Calculated properties

1. RhScGe$_2$ [Pnma, #62]: r2SCAN meta-GGA volumetric mass density 7.34 g cm⁻³, energy above the convex hull of competing phases 12 meV/atom, E$_{coh}$ 5.09 eV atom⁻¹, total density of states (TDOS) at E$_F$ 0.20 per eV per atom
2. MoB$_2$O$_6$ [P2, #3]: r2SCAN meta-GGA volumetric mass density 3.13 g cm⁻³, E$_{coh}$ 6.19 eV atom⁻¹
3. CuCrS$_3$O$_{12}$ [R$\bar{3}$, #148]: r2SCAN meta-GGA volumetric mass density 3.22 g cm⁻³, E$_{coh}$ 4.39 eV atom⁻¹
4. Tc$_2$W$_2$NaK$_3$O$_{12}$ [I$\bar{4}$m2, #119]: r2SCAN+rVV10 volumetric mass density 6.28 g cm⁻³, energy above the convex hull of competing phases 7 meV/atom, E$_{coh}$ 5.60 eV atom⁻¹, total density of states (TDOS) at E$_F$ 0.08 per eV per atom
5. V$_2$FeNa$_3$O$_8$ [P$\bar{3}$, #147]: r2SCAN meta-GGA volumetric mass density 3.36 g cm⁻³, energy above the convex hull of competing phases 28 meV/atom, E$_{coh}$ 5.15 eV atom⁻¹
6. chlorine cyanide [Pmmn, #59]: PBE+D3 volumetric mass density 1.64 g cm⁻³
7. CuSe$_2$S$_7$ [C2, #5], treated as non-magnetic: DFT (PBE) volumetric mass density 1.99 g cm⁻³, E$_{coh}$ 2.99 eV atom⁻¹
8. potassium tetrafluoroargentate(III) [I4/mcm, #140]: r2SCAN meta-GGA volumetric mass density 3.75 g cm⁻³, energy above the convex hull of competing phases -75 meV/atom, E$_{coh}$ 3.13 eV atom⁻¹ [measured: density = 3.81 g/cm³ (KBrF4 type, powder, X-ray density)]
9. HfTlO$_2$F [Pnma, #62]: r2SCAN+rVV10 volumetric mass density 9.34 g cm⁻³, energy above the convex hull of competing phases 46 meV/atom, E$_{coh}$ 6.15 eV atom⁻¹
10. CrVO4-type iron(III) vanadate: r2SCAN+U+rVV10 volumetric mass density 4.02 g cm⁻³, energy above the convex hull of competing phases -17 meV/atom [measured: FeVO4 (P-1): density = 3.68 g/cm³]
11. Ga$_3$Pt$_5$ [Cmmm, #65]: DFT (PBE) volumetric mass density 16.07 g cm⁻³, energy above the convex hull of competing phases 18 meV/atom, E$_{coh}$ 4.99 eV atom⁻¹, total density of states (TDOS) at E$_F$ 0.35 per eV per atom
12. MoCl$_2$F [C2/m, #12]: r2SCAN+rVV10 volumetric mass density 3.85 g cm⁻³, energy above the convex hull of competing phases 49 meV/atom, E$_{coh}$ 4.04 eV atom⁻¹
13. SnLuLi [P6$_3$mc, #186]: r2SCAN meta-GGA volumetric mass density 7.63 g cm⁻³, energy above the convex hull of competing phases -64 meV/atom, E$_{coh}$ 3.72 eV atom⁻¹, total density of states (TDOS) at E$_F$ 0.19 per eV per atom
14. monopotassium phosphate [P1, #1]: r2SCAN+rVV10 volumetric mass density 2.21 g cm⁻³, energy above the convex hull of competing phases 49 meV/atom, E$_{coh}$ 4.52 eV atom⁻¹ [measured: KH2PO4 (phase not stated): density = 2338 kg/m³ (single crystal, tetragonal -42m)]
15. Sn$_2$ZrHf$_4$Sb$_2$ [Cmcm, #63]: r2SCAN+rVV10 volumetric mass density 11.04 g cm⁻³, energy above the convex hull of competing phases 15 meV/atom, E$_{coh}$ 5.61 eV atom⁻¹, total density of states (TDOS) at E$_F$ 0.32 per eV per atom
16. Ti$_2$MgB$_6$ [P6/mmm, #191]: DFT (PBE) volumetric mass density 3.82 g cm⁻³, E$_{coh}$ 6.25 eV atom⁻¹, total density of states (TDOS) at E$_F$ 0.10 per eV per atom